LAK on r2SCAN geometries gives an O atom (bonded to 1 In, 1 Ga and 1 Zn; to 2 In, 1 Ga and 1 Zn without the defect; 3.28 Å from the defect) at an O vacancy (charge 0; the missing O was bonded to 2 In and 2 Ga; nearest metals Ga at 1.7 Å, In at 1.9 Å, Ga at 2.6 Å, In at 2.7 Å and Ga at 3.6 Å) in amorphous 2:3:1 indium-gallium-zinc oxide (remark: such values missed their lab check; a learned potential made the glass) a ¹⁷O quadrupole coupling constant (C_Q) of 3.34 MHz.

r2SCAN molecular dynamics gives one impact of a neutral 25 eV Ar atom on single-layer WS₂ nanosheet (0° incidence, aimed 0.1 Å from the midpoint of the widest opening between the uppermost atoms, line of flight 1.73 Å from a top-layer S atom and 1.87 Å from a second top-layer S atom, T_slab = 0 K) (remark: one trajectory, not a mean) a kinetic energy of the retained atoms at the end of the 343 fs run of 4.49 eV, a ΔPE at the last time step (343 fs) of 7.85 eV and an energy dissipated by the damping representing the surrounding solid by the end of the 343 fs run of 1.14 eV.